DFT results

ScAlCl₆ (R3, No. 146) by hybrid DFT (HSE06) => computed energy band gap 5.3 eV
SiGe (Cm), +0.8% uniaxial strain along [010] by revTPSS => computed energy band gap 0.5 eV; vs expt.: Si0.5Ge0.5 (alloy, amorphous): optical gap = 1.43 eV (film, hydrogenated a-Si,Ge:H, about 50 at.% Ge, magnetron sputtered, Tauc plot)
ZnHg₂Cd₂Te₅ (Imm2, No. 44) by DFT (LDA) => computed energy band gap 0.2 eV
FeCdSSe (Cm, No. 8) by DFT (r2SCAN) => computed energy band gap 0.5 eV